Calculations on Sc2Ni3PtGa2 in P3m1 with r2SCAN yield a mean Sc Bader volume of 10.5 Å³, a mean Ni Bader volume of 15.2 Å³, a mean Pt Bader volume of 23.3 Å³ and a mean Ga Bader volume of 15.0 Å³.

With r2SCAN, we obtain for Sc5Bi in Cmmm a mean Sc Bader volume of 19.8 Å³ and a mean Bi Bader volume of 41.9 Å³.

Calculations on MnCrAsO6 in P4_2nm with r2SCAN+U yield a mean Mn Bader volume of 6.7 Å³, a mean Cr Bader volume of 7.4 Å³, a mean As Bader volume of 5.9 Å³ and a mean O Bader volume of 10.8 Å³.

With r2SCAN+U, we obtain for LiHgPu2O8 in Cmmm a mean Li Bader volume of 3.6 Å³, a mean Hg Bader volume of 19.1 Å³, a mean Pu Bader volume of 14.2 Å³ and a mean O Bader volume of 14.5 Å³.